First-principles data

Q: What does r2SCAN+rVV10//rev-vdW-DF2 give for a layer of adsorbed CH3C(NCH3)2 on the Co/Si-terminated CoSi2(110) slab (1.62 nm² cell, Me-amd: N,N'-dimethylacetamidinate) (remark: not checked against measurements; a forced packing, past saturation)?
A: The adlayer formation energy per adsorbate at 4.3 nm⁻², from CH4(g), NH3(g) and H2(g) is 4.26 eV and the adlayer formation energy per adsorbate at 4.9 nm⁻², from CH4(g), NH3(g) and H2(g) is 4.81 eV.

Q: What does r2SCAN+rVV10//rev-vdW-DF2 give for an adlayer of NH on Al/Cu-terminated θ-CuAl2(101) (1.41 nm² cell) (remark: not checked against measurements; the surface itself rearranges)?
A: The mean energy of formation per adsorbate from NH3(g) and H2(g) at 10.7 per nm² is -0.85 eV and the mean energy of formation per adsorbate from NH3(g) and H2(g) at 12.8 per nm² is -0.83 eV.

Q: What does optB88-vdW//rev-vdW-DF2 give for an adlayer of ZrCp on Al-terminated D023-ZrAl3(110) (slab cell with a surface area of 1.47 nm²) (remark: not checked against measurements)?
A: The average formation energy per adsorbed species at 0.7 per square nanometre, referred to solid zirconium and the gases CH4 and H2 is 3.42 eV, the average formation energy per adsorbed species at 1.4 per square nanometre, referred to solid zirconium and the gases CH4 and H2 is 3.40 eV, the average formation energy per adsorbed species at 2.0 per square nanometre, referred to solid zirconium and the gases CH4 and H2 is 3.41 eV, the average formation energy per adsorbed species at 2.7 per square nanometre, referred to solid zirconium and the gases CH4 and H2 is 3.49 eV, the average formation energy per adsorbed species at 3.4 per square nanometre, referred to solid zirconium and the gases CH4 and H2 is 3.74 eV and the average formation energy per adsorbed species at 4.1 per square nanometre, referred to solid zirconium and the gases CH4 and H2 is 3.98 eV.

Q: What does optB88-vdW//rev-vdW-DF2 give for O adlayer on the Al-terminated NiAl(100) surface (slab cell with a surface area of 1.0 nm²) (remark: not checked against measurements; the surface itself rearranges; lies above a mixture of thinner and denser layers in rev-vdW-DF2; may be far too high, as forms that rebuild the surface were set aside)?
A: The average formation energy per adsorbate at a coverage of 9.0 nm⁻², relative to gas-phase O2 is -4.73 eV and the average formation energy per adsorbate at a coverage of 10.0 nm⁻², relative to gas-phase O2 is -4.64 eV.

Task: estimate the optB88-vdW//rev-vdW-DF2 result for layer of C adatoms on the (100) surface of Ir (slab cell with a surface area of 1.19 nm²) (remark: the surface itself rearranges; a forced packing, past saturation).
Answer: mean energy of formation per adsorbate from CH4(g) and H2(g) at 15.9 per nm² 2.09 eV

Task: estimate the RPBE//rev-vdW-DF2 result for atomic carbon on η2-CuAl(001) with Al/Cu termination, b < c < a axis convention (slab cell with a surface area of 1.23 nm²) (remark: not checked against measurements; the surface itself rearranges).
Answer: mean energy of formation per adsorbate from CH4(g) and H2(g) at 8.1 per nm² 2.57 eV and mean energy of formation per adsorbate from CH4(g) and H2(g) at 10.6 per nm² 2.93 eV

Task: estimate the r2SCAN+rVV10//rev-vdW-DF2 result for an adlayer of MoCp on Si-terminated Mo5Si3(110) (slab cell with a surface area of 1.01 nm²) (remark: not checked against measurements; may be too high, as it was run without spin).
Answer: average formation energy per adsorbed species at 1.0 per square nanometre, referred to solid molybdenum and the gases CH4 and H2 4.78 eV, average formation energy per adsorbed species at 2.0 per square nanometre, referred to solid molybdenum and the gases CH4 and H2 4.86 eV, average formation energy per adsorbed species at 3.0 per square nanometre, referred to solid molybdenum and the gases CH4 and H2 4.98 eV and average formation energy per adsorbed species at 4.0 per square nanometre, referred to solid molybdenum and the gases CH4 and H2 5.43 eV

Q: What does optB88-vdW//rev-vdW-DF2 give for an adlayer of SiH on Si/Ti-terminated Ti5Si3(0001) (1.44 nm² cell) (remark: not checked against measurements)?
A: The mean energy of formation per adsorbate from SiH4(g) and H2(g) at 2.8 per nm² is -0.68 eV, the mean energy of formation per adsorbate from SiH4(g) and H2(g) at 6.9 per nm² is -0.65 eV, the mean energy of formation per adsorbate from SiH4(g) and H2(g) at 8.3 per nm² is -0.52 eV, the mean energy of formation per adsorbate from SiH4(g) and H2(g) at 11.1 per nm² is -0.38 eV, the mean energy of formation per adsorbate from SiH4(g) and H2(g) at 12.5 per nm² is -0.32 eV and the mean energy of formation per adsorbate from SiH4(g) and H2(g) at 14.6 per nm² is -0.25 eV.

Task: estimate the rev-vdW-DF2 result for an ethylcyclopentadienyl adlayer on the mixed Al/Ru-terminated RuAl(110) surface (slab cell with a surface area of 1.77 nm²) (remark: not checked against measurements).
Answer: mean energy of formation per adsorbate from CH4(g) and H2(g) at 0.6 per nm² 5.16 eV, mean energy of formation per adsorbate from CH4(g) and H2(g) at 1.1 per nm² 5.16 eV, mean energy of formation per adsorbate from CH4(g) and H2(g) at 1.7 per nm² 5.17 eV, mean energy of formation per adsorbate from CH4(g) and H2(g) at 2.3 per nm² 5.29 eV, mean energy of formation per adsorbate from CH4(g) and H2(g) at 2.8 per nm² 5.57 eV and mean energy of formation per adsorbate from CH4(g) and H2(g) at 3.9 per nm² 5.96 eV

Q: What does r2SCAN+rVV10//rev-vdW-DF2 give for an adlayer of atomic F on Rh(100) (1.16 nm² cell)?
A: The average formation energy per adsorbate at a coverage of 0.9 nm⁻², relative to gas-phase F2 is -3.13 eV, the average formation energy per adsorbate at a coverage of 2.6 nm⁻², relative to gas-phase F2 is -3.14 eV, the average formation energy per adsorbate at a coverage of 5.2 nm⁻², relative to gas-phase F2 is -3.11 eV, the average formation energy per adsorbate at a coverage of 7.7 nm⁻², relative to gas-phase F2 is -3.05 eV, the average formation energy per adsorbate at a coverage of 10.3 nm⁻², relative to gas-phase F2 is -2.96 eV and the average formation energy per adsorbate at a coverage of 13.8 nm⁻², relative to gas-phase F2 is -2.81 eV.